{"formula": "InGaZnO4 with an amorphous structure", "case": "In atom (bonded to 6 O; 3.40 Å from the defect) at interstitial H (charge -1; as H on metal; nearest metals Ga at 1.6 Å, Ga at 2.6 Å, In at 2.7 Å, Zn at 2.9 Å and Ga at 3.0 Å)", "xc": "LAK on r2SCAN geometries", "remark": "such values missed their lab check, which had only other elements; a learned potential made the glass; usually not the lowest form at this charge; the sign means little, as η is near 1", "nuclear quadrupole interaction constant C_Q(¹¹⁵In) [MHz]": 136}